First-principles data

Within r2SCAN on r2SCAN+rVV10 geometries, an In atom (in C2H6In; bonded to 2 C, and to 2 O of the surface) of the adsorbed product of the step O-H* + InMe3 → O-InMe2* + CH4 on hydroxylated (1̄11) face of monoclinic-phase HfO₂ bearing 2.3 terminal and 2.3 bridging OH groups per square nanometer (adsorbed at an areal density of 0.76/nm²) (remark: the product may have lower forms) is found to have a ground-state Bader charge of In of 1.43 e, a Bader charge of In with the core hole (hole charge included) of 1.84 e and a gain in QTAIM electron population of the adsorbate due to the core hole (exaggerates the charge transfer) of 0.22.

Within harmonic transition-state theory on rev-vdW-DF2, the cyclo[CH(SiI)CHCHCHCH](ad) → C5H5(ad) + SiI(ad) reaction on the Si termination of HfSi(210) (unit cell with b < c < a) (remark: this method missed its lab check on barriers; the saddle has no imaginary mode on a rigid slab) is found to have a log10 of the forward rate coefficient in s⁻¹ at 200 °C of 7.0, a log10 of the forward rate coefficient in s⁻¹ at 300 °C of 7.9, a log10 of the forward rate coefficient in s⁻¹ at 400 °C of 8.5 and a log10 of the reverse rate constant in s⁻¹ at 300 °C, per site at unit coverages of 5.5.

the dissociation of adsorbed SiF₂CH₃ into adsorbed SiFCH₃ and F on Si/Ti-terminated C54 TiSi₂(131) (a < b < c setting) was studied in RPBE//rev-vdW-DF2 (remark: a reactant or product has no intact minimum; further bonds break past the saddle), where its activation barrier relative to the adsorbed reactant equals 0.01 eV.

Within detailed balance with unit sticking on optB88-vdW//rev-vdW-DF2, adsorbed Al(acac)I2 on the aluminum-terminated (101̄1) face of Ni₂Al₃ (acac: acetylacetonate) (remark: the same calculation in rev-vdW-DF2 missed its lab check on binding energies; some starts fell apart, so it may be short-lived) is found to have a log10 of the desorption rate constant in s⁻¹ at 200 °C of -12.0, a log10 of the desorption rate constant in s⁻¹ at 300 °C of -6.4 and a log10 of the desorption rate constant in s⁻¹ at 400 °C of -2.5.

Hf-O bond breaking by HF₂⁻(aq) in HfO₂ modeled as a Hf(OH)F₂-OHf(OH)₃ cluster (3 additional explicit water molecules, 1 M etchant, pathway in which the metal first binds the incoming group) was studied in ωB97M-V/SMD//B3LYP-D4 (remark: this method missed its lab check; the change with temperature is unreliable; the metal has fewer neighbors than in many solids, so may react far more easily than its film; the metal may hold too few waters; ωB97M-V's barriers on metals are below measured ones; forms with a further bridge, which can be much lower, were left out), where its Gibbs free energy barrier at 80 °C (largest rise from the reactants or any preceding minimum) equals 59.8 kJ mol⁻¹ and its lg(k/s⁻¹) per bond from Eyring theory at 80 °C and c(etchant) = 1 mol/L equals 4.0.

An O atom (bonded to 1 Ga and 3 Zn; 2.54 Å from the defect) at an O vacancy with one H 3.8 Å away (charge -1; as H on metal; the missing O was bonded to 2 Ga and 1 Zn; the metals nearest to the vacant site are Zn at 1.7 Å, Ga at 1.8 Å, Zn at 2.1 Å, Zn at 2.4 Å and Zn at 2.8 Å) in amorphous Ga-Zn oxide (Ga:Zn = 1:2) was studied in r²SCAN (remark: such values missed their lab check; a learned potential made the glass; metals trap two of the electrons, and in HSE06 such forms are almost never as stable as charge +1), where its C_Q(¹⁷O) equals -2.82 MHz and its EFG tensor asymmetry equals 0.34.

The band of the bend of OH bonded to Si (mixed with the Si-O stretch of OH bonded to Hf and Si; motion of the slab's own bonds; one mode per cell) at the reacting site after the step O-Hf(OMe)3* + H2S → O-Hf(OMe)2(SH)* + MeOH (earlier: Hf(OMe)4 monomer binds at O-H and loses OMe as MeOH) on α-cristobalite SiO2(101) with 4.9 single silanols per nm² (1.6 nm² cell) was studied in PBEsol (remark: not checked against measurements; the product may have lower forms; less sure, as it couples to atoms that were held), where its IIR per cell (E ⊥ surface) equals 86 km/mol.

Within r2SCAN+rVV10, an N atom (in C8H17Cu2N2; bonded to 2 C and Cu; one of 2 alike) of the adsorbed product of the step O-H* + [Cu(iPr-amd)]2 → O-Cu2(iPr-amd)* + HiPr-amd (iPr-amd = N,N'-diisopropylacetamidinato) on hydroxylated α-Al2O3(0001), with 15.3 bridging OH per nm² (coverage 0.73 per nm²) (remark: the product may have lower forms) is found to have a min. N-C bond distance of 1.33 Å, a largest bonded N–C distance of 1.46 Å, a r(N-Cu) of 1.85 Å and a height along the surface normal, measured from the adsorbate-free slab's topmost heavy atom of 3.6 Å.